LuTeAt (Pmmn) by r2SCAN+rVV10 => average net Bader charge per Lu atom 1.82 e, average net Bader charge per Te atom -1.22 e, average net Bader charge per At atom -0.61 e
orthorhombic FeNi4Pt (Cmmm) by DFT (r2SCAN) (remark: metallic, and in good metals electrons carry most of the heat) => bulk-to-shear modulus ratio 2.18, compressional wave velocity 5.50 km s⁻¹, shear sound velocity 2.94 km s⁻¹, Debye-averaged speed of sound 3.28 km s⁻¹, Debye temperature TD 430 K, minimum lattice contribution to the thermal conductivity 1.2 W/m-K
monoclinic F2Na2S2Sn (C2/m) by DFT (r2SCAN) => conduction-band effective mass along b 0.47 m₀, effective mass of electrons along the crystallographic c axis 1.1 m₀, conduction-band effective mass along the bc-plane normal 25 m₀
cubic Fe4P12Pa (Im-3) by DFT (r2SCAN) => effective density of states for holes at T = 300 K 5.3e+19 cm⁻³, energy offset ΔE to the next same-spin valence band 1.01 eV, energy distance to the opposite-spin VBM 0.73 eV
rhombohedral O6PoRb6 (R-3) by DFT (r2SCAN) => hull distance 0.0 meV per atom, E_coh 3.14 eV/atom, density ρ 4.89 g/cm³, ΔEf with SOC -1.264 eV/atom
tetragonal CoMnSi2Zr (I-4m2) by DFT (r2SCAN) => density of states at the Fermi level 0.34 per eV per atom
tetragonal CsMg4Sb3 (P4/mmm) by r2SCAN + SOC => spin-splitting energy ΔE (VB) 0.00 meV, valence-band spin-splitting strength αv 0.00 eV Å, conduction-band spin splitting 0.00 meV, spin-splitting coefficient αCB 0.00 eV Å
C7H12Li2O11S (P-1) by hybrid DFT (HSE06) => calculated direct band gap 3.77 eV, calculated band gap in the presence of spin-orbit coupling 3.74 eV
tetragonal BaGe2IrPd (I-4m2) by DFT (r2SCAN) => partial DOS of Ba 5d states at EF per eV and Ba atom 0.49, partial DOS of Ir 5d states at EF per eV and Ir atom 0.56, partial DOS of Pd 4d states at EF per eV and Pd atom 0.29, partial DOS of Ge 4s states at EF per eV and Ge atom 0.032, partial DOS of Ge 4p states at EF per eV and Ge atom 0.37
pyrite-type CdS2 (Pa-3) by DFT (r2SCAN) => shear modulus μ 26.4 GPa, modulus of elasticity in tension 70.0 GPa, Poisson's ratio σ 0.33, density ρ 4.59 g/cm³, bulk modulus 66.9 GPa, elastic anisotropy (universal index) 0.03
tetragonal Cs2F4V (I4/mmm) by r2SCAN+U shifted to the HSE06 gap => long-wavelength refractive index 1.58, high-frequency dielectric constant 2.49, n(589 nm) 1.59, long-wavelength birefringence 0.007, birefringence (λ = 589 nm) 0.008, reciprocal dispersive power 61
monoclinic La2O6PdPt (C2/m) by DFT (r2SCAN) => splitting of the top two valence bands 0.48 eV
triclinic C18H14ClN3 (P-1) by r2SCAN+rVV10 => 3p-projected electron count per Cl site in the occupied bands 5.1, occupied Cl 3p band center relative to the valence band maximum -4.36 eV
tetragonal Fe2PSiY (I4mm) by DFT (r2SCAN) => compression modulus 118 GPa
trigonal TiV8W3 (P3m1) by DFT (r2SCAN) => 450 nm reflectance 60 %, 550 nm reflectance 59 %, 633 nm reflectance 61 %, 650 nm reflectance 61 %
rhombohedral CaNbO3 (R3c) by DFT (r2SCAN) => magnetisation μ0M 0.034 T, spin polarization at the Fermi level 10 %